| Compound | Symmetry | System | Functional | Plasma frequency ω_p of the free electrons [eV] | experiment |
|---|---|---|---|---|---|
| Ba₂SrHg₂ | I4/mmm, no. 139 | - | r²SCAN+rVV10, from the optical spectrum | 3.38 | - |
| SrRu₂P₂ | I4/mmm, no. 139 | wavelength: 633, thickness: 10 | r²SCAN, from the optical spectrum | 3.80 | - |
| Li2NiSn | F-43m | - | r²SCAN, from the optical spectrum | 6.57 | - |
| CaY₂Te₃ | P6₃/mmc, no. 194 | - | r²SCAN+rVV10, from the optical spectrum | 3.08 | - |
| NaGeTe | P4/nmm, no. 129 | - | r²SCAN, from the optical spectrum | 3.62 | - |
| TaSi2 | I4/mmm | - | r²SCAN, from the optical spectrum | 5.85 | TaSi2 (P6222): plasma energy 2.7 eV (optical) |
| MgIn₂Te₃ | Immm, no. 71 | wavelength: 1064, thickness: 10 | PBEsol, from the optical spectrum | 4.70 | - |
| SrPtCd2 | Cmcm | - | r²SCAN, from the optical spectrum | 4.39 | - |
| CaMgCd₄ | P6/mmm, no. 191 | - | r²SCAN, from the optical spectrum | 6.35 | - |
| Sb₅Te₄ | C2/m, no. 12 | wavelength: 633, thickness: 10 | PBEsol, from the optical spectrum | 4.17 | - |
| CaCuI | P-3m1 | - | r²SCAN+rVV10, from the optical spectrum | 2.99 | - |
| Li₅Pt₃Sb₄ | P-43m, no. 215 | - | r²SCAN, from the optical spectrum | 3.99 | - |
| Li₃Au₂Ga₃ | P-4m2, no. 115 | wavelength: 633, thickness: 10 | PBEsol, from the optical spectrum | 6.33 | - |
| WOBrF | Immm, no. 71 | - | r²SCAN+rVV10, from the optical spectrum | 3.70 | - |
| CaPd2Zn3 | P6/mmm | wavelength: 532, thickness: 10 | PBEsol, from the optical spectrum | 6.05 | - |
| Ti2B | Cmcm | - | r²SCAN, from the optical spectrum | 2.84 | - |